BaMn4InO7 (F-43m); DFT (r2SCAN); E_f -2.1 eV/atom
AgC2N2Na (R-3m); PET-MAD-S 1.6 (machine-learned potential); E_f -0.1 eV/atom